Crystal & System & Theory & Remark & Result \\
\hline
rearranged form of fluorinated wurtzite ZnO(10-10), with F & recoil ejection of F from the surface, outermost surface F, 2-fold coordinated to Zn, kicked straight out along the normal, lateral cell area 1.34 nm², 0 K & r²SCAN molecular dynamics & not checked against measurements & outward kinetic energy left to the F once it has escaped (estimated after a recoil of 6.042 eV) 0.31 eV; outward kinetic energy left to the F once it has escaped (estimated after a recoil of 8.083 eV) 2.33 eV \\
adsorbed CH3C(CH)CH3 on the Al-terminated ZrAl3(110) slab in the D0₂₃ structure & - & rev-vdW-DF2 & - & shortest bond from adsorbate C to surface Al 2.04 Å; longest C-C bond length within the adsorbate 1.50 Å \\
O vacancy in amorphous In–W–Zn–O with a cation ratio In:W:Zn of 3:1:2 & - & DD-PBE0 & a learned potential made the glass; not checked against measurements; single trapped electrons weren't searched, and may be lower in hybrids; some of its traps are shallow in r2SCAN, and may ionise in a larger cell; at some sites another trap is over 1 eV lower & standard deviation over sites of the transition level (+2/0) 0.37 eV; standard deviation over sites of the transition level (+2/0, after any downhill hop at each charge) 0.27 eV \\
bixbyite diindium trioxide & point defect Co_In, S6 In site, +1 charge, spin-polarized with 1 unpaired electron(s) & r2SCAN meta-GGA & - & distance from Co to O (the 6 nearest O) 1.95 Å; stretching force constant between Co and O (the 6 nearest O) 3.5 eV/Å² \\